First-principles data

At the PBEsol on HSE06 geometries level, a F–N defect pair (F_O–N_O) in cassiterite (tin(IV) oxide) (charge +1, spin 1/2, about C2v symmetry, nucleus: Sn with 5 O at 2.03 to 2.07 Å and 1 N at 2.15 Å, 2.15 Å from the atom with the most spin) (remark: the isotropic part lacks core polarization) shows an isotropic component of the tin-119 hyperfine tensor of 238 MHz and a ¹¹⁹Sn dipolar hyperfine coupling T (A∥ = a_iso + 2T) of 6.54 MHz.